First-principles data

a wurtzite-type Al0.86Sc0.14N(0001) capacitor with Ta-terminated TaN(111) electrodes at zero bias (thickness 8 cation layers, zigzag-chain ordering of the minority cation, B1-TaN strained to the film's in-plane lattice, single domain, abrupt interfaces, P pointing from the first layer to the last) was studied in r²SCAN+rVV10 (remark: not checked against measurements; an electrode reconstructed), where its out-of-plane polar shift between the cation and anion sublattices at cation layer 7 equals 0.58 angstrom and its out-of-plane polar shift between the cation and anion sublattices at cation layer 8 equals 0.58 angstrom.

Within r²SCAN+rVV10, a shorted capacitor of tetragonal (P4mm) BaTiO3 (001) on SrO-ended SrRuO3(001) and under Pd(001) (17 cation planes thick, ending in TiO2, cubic perovskite SrRuO3 and fcc Pd strained to fit the film, abrupt single-domain model, polarized away from the top interface, reached by spontaneous reversal from the opposite polarity, planes counted from the interface that the polarization points away from) (remark: not checked against measurements) is found to have an out-of-plane polar shift between the cation and anion sublattices at cation layer 7 of 0.13 angstrom, an out-of-plane polar shift between the cation and anion sublattices at cation layer 8 of 0.11 angstrom, an out-of-plane polar shift between the cation and anion sublattices at cation layer 9 of 0.13 angstrom, an out-of-plane polar shift between the cation and anion sublattices at cation layer 10 of 0.11 angstrom, an out-of-plane polar shift between the cation and anion sublattices at cation layer 11 of 0.13 angstrom and an out-of-plane polar shift between the cation and anion sublattices at cation layer 12 of 0.11 angstrom.